Ca1 F6 Sr2 (Immm), +3.6% biaxial strain parallel to (001)
functional: GGA-PBEsol
lowest Γ-point phonon frequency excluding acoustic modes (imaginary reported as negative): 100.8 cm⁻¹
average high-frequency dielectric constant: 2.274

Ga2AlP2As (P3m1)
functional: GGA-PBE
lowest Γ-point phonon frequency excluding acoustic modes (imaginary reported as negative): 65.49 cm⁻¹